Simulation summary

When Pd12InSb3 [P4/mmm] is calculated with DFT-r2SCAN, the unit-cell parameter a is 4.019 angstrom and the lattice parameter c is 16.01 angstrom.

We ran r2SCAN+SOC on InAl4As2Sb3 [Cm] (remark: doubtful: it includes the strain energy of another functional's geometry) and found that its formation enthalpy is -0.37 eV per atom.

We ran PET-OMat-S (machine-learned potential) on the point defect V_Hg^{0} (site 1 of 2) in Hg2Zn5S6Te [R3m] (relative to the pure elements, supercell of 42 atoms) and found that its formation energy is 1.59 eV.

When CdHgTe2 (11-20) [P3m1] (thickness t = 11.5 Å) is calculated with DFT-PBEsol, the γ_surf is 0.18 J/m^2.